Calculated properties

We ran HSE06 hybrid DFT on glaserite-type K₃ScV₂O₈ and found that its computed energy gap is 4.7 eV.
When the H₃C–Si–CH₂–Si–OH surface dimer under +1.5% strain is calculated with GGA-PBE, the sum of the strain and steric energies is 0.62 eV per dimer.
We ran HSE06 defect energies in mass action on aluminum-doped 4H-SiC with a doping concentration of 10^18.8 cm⁻³, grown at 1700 °C, an anion share of 0.9 and a hydrogen pressure of 10^−1 bar (remark: hydrogen from H2 or its compound with the anion, whichever gives it the lower chemical potential) and found that its base-10 logarithm of the hole concentration per cm³ is 17.65, its log10 of the compensating charge concentration in cm⁻³ is 14.05, its log10 of the solubility limit in cm⁻³ is 19.63 and its thermodynamic supersaturation is -0.604 eV.
Measurements on ZnS (phase not stated) find a cohesive energy of 3.18 eV per atom (heats of formation). Measurements on ZnS (wurtzite, P63mc) find a density of 4.1 g/cm³ (300 K). We ran r2SCAN+rVV10 on zinc monosulfide (P4/nmm, No. 129) and found that its D_calc is 4.20 g/cm3, its E_hull (compound itself excluded from the hull) is 266 meV per atom and its cohesion energy is 3.09 eV/atom.
When Cu with 0.165% Zr, 75 nm grains and Σ5(310) boundaries is calculated with GGA-PBE, the Ea of the host metal in the covered GB is 1.36 eV and the E_segr is -1.80 eV.
We ran r2SCAN+rVV10 on Sb1 Sn1 Te1 (P3m1, No. 156) and found that its formation energy is -0.2 eV/atom.
When Pt5 Si2 (I4/mcm, No. 140) (compare: mixture) is calculated with PBEsol against the same mixture, the energy above the competing phase assemblage at the GGA-PBEsol level is 29 meV per atom.
When Be in Al10Ga26N36 is calculated with VASP (PBE+U), the energy of the defect level above the VB edge is 0.6793 eV, the energy barrier for hole capture is 3.91e-06 eV, the log10 hole capture coefficient is -4.35 cm³/s and the peak temperature in deep level transient spectroscopy is 264 K.
We ran the study of doping limits (r2SCAN, against HSE06's band edges) on barium imide (Pnma, No. 62) and found that its EF − EV at the p-type doping limit is 1.60 eV.
We ran rev-vdW-DF2 on potassium trichlorocuprate(I) (Cmcm, No. 63) and found that its formation energy is -1.6 eV/atom.
We ran r2SCAN meta-GGA on La2OsSiAs (P4/nmm) and found that its mean atomic volume is 25 Å³/atom.
When tantalum-doped MoS₂ with a dopant concentration of 10^18.5 cm⁻³, annealed at 675 °C after growth at 1000 °C, an anion share of 0.8 and a hydrogen partial pressure of 10^−4 bar is calculated with our DFT code (r2SCAN) (remark: hydrogen from H2 or its compound with the anion, whichever gives it the lower chemical potential), the base-10 logarithm of the hole concentration per cm³ is 18.02, the log10 of the solubility limit in cm⁻³ is 20.81 and the thermodynamic supersaturation is -1.17 eV.
We ran r2SCAN meta-GGA on Tl2Cu11Se7 (I4/mmm) and found that its formation energy is -0.1 eV/atom.
We ran r2SCAN+rVV10 on Bi1 Hf2 (I4/mmm, No. 139) and found that its D_calc is 13.67 g/cm3, its E_hull (compound itself excluded from the hull) is 77 meV per atom, its cohesion energy is 5.47 eV/atom and its density of states at the Fermi level is 0.74 per eV per atom.
When beryllium-doped BP with a dopant concentration of 10^18.5 cm⁻³, annealed at 575 °C after growth at 900 °C, an anion share of 0.25 and a hydrogen partial pressure of 10^−3 bar is calculated with VASP (PBEsol with hybrid band edges) (remark: in holes, at the solubility limit), the log₁₀(doping limit/cm⁻³) is 18.26.
When hexagonal antiperovskite Ba3SbN (P63/mmc) is calculated with r2SCAN+rVV10, the mean atomic volume is 33 Å³/atom.